Simulation summary

When CdCrF5 (C2/c) is calculated with r2SCAN+U, the theoretical smallest direct gap is 3.41 eV.

When Ac$_{3}$CrN$_{5}$ (actinium chromium nitride) (#140) is calculated with DFT-HSE06, the theoretical smallest direct gap is 1.24 eV, the theoretical band gap with SOC is 1.01 eV and the theoretical direct band gap with SOC is 1.07 eV.

We ran DFT-HSE06 on Mg$_{2}$GaPN$_{4}$ (#31) and found that its theoretical smallest direct gap is 4.05 eV and its theoretical band gap with SOC is 4.05 eV.

When TiCoBi (F-43m) is calculated with DFT-HSE06, the theoretical smallest direct gap is 2.17 eV, the theoretical band gap with SOC is 1.11 eV and the theoretical direct band gap with SOC is 2.09 eV.

We ran DFT-HSE06 on LiOsCl$_{6}$ (lithium osmium chloride) (#12) and found that its theoretical smallest direct gap is 1.86 eV.

Experiment gives Nb3Se5Cl7 (P21/m) a band gap of 1.49 eV (monoclinic, 300 K). When Nb$_{3}$Se$_{5}$Cl$_{7}$ (#11) is calculated with DFT-HSE06, the theoretical smallest direct gap is 2.04 eV and the theoretical band gap with SOC is 2.00 eV.

When Mn2PdI6 (P-31m) is calculated with DFT-HSE06, the theoretical smallest direct gap is 1.60 eV.

When RbNiPu$_{2}$S$_{4}$ (rubidium nickel plutonium sulfide) (#63) is calculated with DFT-HSE06, the theoretical smallest direct gap is 0.58 eV.

We ran DFT-HSE06 on BaErAgSe$_{3}$ (barium erbium silver selenide) (#63) (remark: 4f levels left out) and found that its theoretical smallest direct gap is 2.35 eV.

We ran DFT-HSE06 on Cs$_{2}$Mg$_{3}$Br$_{8}$ (cesium magnesium bromide) (#12) and found that its theoretical smallest direct gap is 5.05 eV and its theoretical band gap with SOC is 4.93 eV.

We ran DFT-HSE06 on K5AuF8 (I-4) and found that its theoretical smallest direct gap is 3.82 eV, its theoretical band gap with SOC is 3.85 eV and its theoretical direct band gap with SOC is 3.88 eV.

When KHoBeF$_{6}$ (potassium holmium beryllium fluoride) (#11) is calculated with DFT-HSE06 (remark: 4f levels left out), the theoretical smallest direct gap is 10.00 eV.